First-principles data

Formula, Symmetry, Method, Remark, Hole effective mass (harmonic mean over directions) [m_e]
RbScGeBr6, "P312, no. 149", PBEsol, doubtful: two programs disagree under PBEsol, 5.485